## MgNa$_{4}$Se$_{6}$Si$_{2}$ [C2], Sb-on-Si substitution (Sb$_\text{Si}$), 1-in-4 replacement
DFT (PBEsol) results
remark: doubtful
energy of substitution: 1.98 eV

## CuNiO$_{2}$ [C2/m], (100) surface, 9.7 Å thick film
HSE06 hybrid DFT results
remark: doubtful: this k-mesh is coarse for a metal
ionization potential (IP): 5.96 eV

## GeI$_{2}$La$_{2}$ [R-3m], As-on-Ge substitution (As$_\text{Ge}$), 1-in-7 replacement
PET-OMat-S+D3(BJ) (machine-learned potential) results
energy of substitution: -1.73 eV

## Ge$_{3}$Sb$_{2}$SeTe$_{5}$ [Cm], neutral missing Ge atom (v$_\text{Ge}$) (site 1 of 3), calculated in a cell of 33 atoms
r²SCAN+rVV10 results
electronic density of states near the Fermi level (within about 0.4 eV): 0.271 states/eV per atom

## Nb$_{2}$PdSe$_{6}$ [C2/m], As-on-Se substitution (As$_\text{Se}$) (site 2 of 3), 1-in-30 replacement
PET-OMat-S (machine-learned potential) results
remark: doubtful: it includes the strain energy of another functional's geometry
energy of substitution: 1.28 eV

## In$_{2}$Rh$_{2}$Sn [P4/mbm], (100) surface, 10.6 Å thick film
DFT-LDA results
remark: doubtful: it includes the strain energy of another functional's geometry
surface energy per unit area: 1.46 J/m^2

## Mn4ZnGaC2 [P-6m2], (11-20) surface, 7.1 Å film
BEEF-vdW results
workfunction: 4.45 eV

## AgAsO$_{3}$ [C2/m], (110) surface, 16.3 Å thick film
HSE06 hybrid DFT results
ionization potential (IP): 7.10 eV

## FeSi-type chromium monogermanide
DFT (PBEsol) results
net magnetization: 0.37 μB per atom

## Al$_{2}$HfTi$_{2}$ [P4/mbm], (100) surface, 7.4 Å thick film
mBEEF results
remark: doubtful: it includes the strain energy of another functional's geometry
surface energy per unit area: 2.02 J/m^2

## As$_{4}$In$_{6}$PSb [P3m1], neutral missing In atom (v$_\text{In}$) (site 5 of 6), calculated in a cell of 36 atoms
r²SCAN+D3(BJ)-ATM results
remark: doubtful
net spin magnetisation per cell: 0.998 μB
largest single-site spin moment (m$_{max}$): 0.161 μB

## Cd$_{3}$MgSe$_{6}$Zn$_{2}$ [Cm], S-on-Se substitution (S$_\text{Se}$) (site 4 of 6), 1-in-18 replacement
r2SCAN meta-GGA results
energy of substitution: -0.24 eV